DFT results

Crystal; Symmetry; Method; Result
PbEu2I6; R-3m; r2SCAN+rVV10; effective mass of electrons in the (001) plane 0.30 m_e
RbMgTiF6; Imma; r2SCAN+U; effective mass of electrons along the crystallographic b axis 3.5 m_e
Cu2NiO2; C2/c; r2SCAN; "m_e* (23° from [100]) 0.66 m_e; electron effective mass at 23° from the normal to the ab plane 2.2 m_e; effective mass of electrons along the crystallographic b axis 11 m_e"
C8H13CdCl2N5O4; P-1; r2SCAN+rVV10; "electron effective mass at 5° from the b axis 6.7 m_e; electron effective mass at 16° from the normal to the bc plane 16 m_e"